Computed values

We ran DFT (PBEsol) on monoclinic Sb2RuAlO6 (C2/m) and found that its shortest distance from Al to its first shell of neighbours is 1.826 Å and its longest distance from Al to its first shell of neighbours is 1.965 Å.
We ran DFT (PBEsol) on monoclinic Al4GaInN6 (Cm) and found that its shortest distance from Al to its first shell of neighbours is 1.859 Å and its longest distance from Al to its first shell of neighbours is 1.964 Å.
We ran DFT (PBEsol) on Al4SnO8 (C2/m) and found that its shortest distance from Al to its first shell of neighbours is 1.762 Å and its longest distance from Al to its first shell of neighbours is 2.029 Å.
We ran DFT (PBE) on monoclinic Al5Ni (C2/m) and found that its shortest distance from Al to its first shell of neighbours is 2.624 Å and its longest distance from Al to its first shell of neighbours is 3.016 Å.
When β-AlGaO3 (C2/m) is calculated with DFT (PBE), the shortest distance from Al to its first shell of neighbours is 1.873 Å and the longest distance from Al to its first shell of neighbours is 2.031 Å.
When monoclinic Al2GaN3 (Cm) is calculated with DFT (PBE), the shortest distance from Al to its first shell of neighbours is 1.900 Å and the longest distance from Al to its first shell of neighbours is 1.920 Å.
When monoclinic AlGa5N6 (Cm) is calculated with DFT (PBEsol), the shortest distance from Al to its first shell of neighbours is 1.892 Å and the longest distance from Al to its first shell of neighbours is 1.904 Å.
When monoclinic AlGa2In3Sb6 (Cm) is calculated with DFT (PBEsol), the shortest distance from Al to its first shell of neighbours is 2.656 Å and the longest distance from Al to its first shell of neighbours is 2.722 Å.
When monoclinic Al2Cd2InScO8 (Pm) is calculated with DFT (PBE), the shortest distance from Al to its first shell of neighbours is 1.849 Å and the longest distance from Al to its first shell of neighbours is 1.947 Å.
We ran DFT (PBEsol) on monoclinic Al3InMg2O8 (Cm) and found that its shortest distance from Al to its first shell of neighbours is 1.824 Å and its longest distance from Al to its first shell of neighbours is 2.043 Å.
When Ir3AgCu4Al8 (Cm) is calculated with DFT (PBE), the shortest distance from Al to its first shell of neighbours is 2.436 Å and the longest distance from Al to its first shell of neighbours is 3.165 Å.
We ran DFT (PBE) on monoclinic Al2Ga3InAs6 (C2) and found that its shortest distance from Al to its first shell of neighbours is 2.484 Å and its longest distance from Al to its first shell of neighbours is 2.504 Å.